{"compound": "H impurity in a Σ7 [1̄11](321) symmetric tilt boundary of FCC Ir", "system": "interstitially segregated, 1.21 solute atoms per square nanometre", "method": "LAK + Landauer transport", "remark": "the same calculation in r2SCAN missed its lab check on pure metals' clean boundaries; may not be converged", "impurity-induced excess boundary resistance (resistance × area) [fΩ m²]": -0.037, "area-specific resistance [fΩ m²]": 0.780, "1 − T̄ (T̄ = mean electron transmission probability) [%]": 60.6, "Landauer conductance per unit area [×10¹⁵ S/m²]": 0.7771}
{"compound": "Mo at the Σ3 (111)[11̄0] symmetric tilt grain boundary in bcc W", "system": "W-site substitution, solute areal density 1.44 nm⁻²", "method": "PBEsol + Landauer transport", "remark": "the same calculation in r2SCAN missed its lab check on pure metals' clean boundaries; may not be converged", "impurity-induced excess boundary resistance (resistance × area) [fΩ m²]": 0.010, "area-specific resistance [fΩ m²]": 1.42, "1 − T̄ (T̄ = mean electron transmission probability) [%]": 56.8, "Landauer conductance per unit area [×10¹⁵ S/m²]": 0.4011}
{"compound": "Co at the fcc Cu Σ7 (111) twist GB", "system": "Cu-site substitution, solute areal density 0.86 nm⁻²", "method": "LDA + Landauer transport", "remark": "the same calculation in r2SCAN missed its lab check on pure metals' clean boundaries; the solute hardly binds there; the solute's site lies off the boundary plane; the solute changed the boundary's structure; what a magnetic solute adds depends strongly on the functional; may not be converged", "impurity-induced excess boundary resistance (resistance × area) [fΩ m²]": 0.073, "area-specific resistance [fΩ m²]": 0.176, "1 − T̄ (T̄ = mean electron transmission probability) [%]": 16.4, "Landauer conductance per unit area [×10¹⁵ S/m²]": 0.9328}